Simulation summary

crystal; symmetry; functional; cell volume per atom [A^3/atom]
TlGaF6; R-3; DFT (r2SCAN); 13.3
hexagonal OsB5; No. 191; DFT (r2SCAN); 7.3
orthorhombic TaW4C4N; No. 38; DFT (r2SCAN); 10.5
orthorhombic Sr4PCl5; No. 71; DFT (r2SCAN); 30.5